crystal; symmetry; method; volume [A^3/atom]
Ca2CoAlO5; P1; r2SCAN+U; 12